| crystal | symmetry | theory | remark | result | measured |
|---|---|---|---|---|---|
| BiTl2FeO6 | R3 | HSE06 | not the ground state | VRH shear modulus G 44.59 GPa; Hill Young's modulus EH 121.7 GPa; elastic constant C11 252.4 GPa; elastic constant C12 149.8 GPa; elastic constant C13 111.7 GPa; elastic constant C33 159.0 GPa | - |
| Pb3CdSe4 | P4/mmm | GFN1-xTB (tight binding) | - | VRH shear modulus G 31.44 GPa; Hill Young's modulus EH 83.22 GPa; elastic constant C11 127.2 GPa; elastic constant C12 102.2 GPa; elastic constant C13 21.08 GPa; elastic constant C33 167.5 GPa | - |
| Pd₁₂V₂TiHf | I4/mmm, #139 | MACE-MPA-0 (machine-learned potential) | - | VRH shear modulus G 92.83 GPa; Hill Young's modulus EH 237.5 GPa; elastic constant C11 315.2 GPa; elastic constant C12 89.94 GPa; elastic constant C13 133.4 GPa; elastic constant C33 267.9 GPa | - |
| carbon dioxide-V | - | r²SCAN | - | VRH shear modulus G 137.3 GPa; Hill Young's modulus EH 320.2 GPa; elastic constant C11 335.6 GPa; elastic constant C12 -21.53 GPa; elastic constant C13 132.5 GPa | CO2 (solid, Pa-3): Young's modulus 13.12 GPa (80 K) |